{"formula": "(V_O + S) complex near the SiO2/4H-SiC interface, polar faces", "case": "0.7 Å into the amorphous SiO2 from interface 2, the C face, (000-1), of 4H-SiC against SiO2", "xc": "hybrid DFT (HSE06)", "remark": "one site in one model; the defect moves or rebonds away from this site; not checked against measurements", "sulfur binding energy (positive when bound, relative to the free atom) for a charge-conserving reaction at q = -2 [eV]": 2.66}